Calculated properties

Q: What does PBEsol on HSE06 geometries give for a V_N-Y_Al pair in AlN (charge -1, spin 1, about Cs symmetry, nucleus: Al with 3 N at 1.90 to 1.95 Å, 2.91 Å from the atom with the most spin, mean of 2 alike) (remark: the ground state is unsure)?
A: The ²⁷Al nuclear quadrupole coupling constant (NQCC) is -3.92 MHz and the integrated spin magnetization in the atom's Voronoi volume is 0.257 electrons.

Q: What does DD-PBE0 on HSE06 geometries give for Os on Al's site in α-Al2O3 (R-3c) (charge 0, spin 1/2, about C3 symmetry, nucleus: Al with 6 O at 1.84 to 2.03 Å, 2.69 Å from the atom with the most spin)?
A: The ²⁷Al nuclear quadrupole coupling constant (NQCC) is 4.66 MHz and the integrated spin magnetization in the atom's Voronoi volume is 0.002 electrons.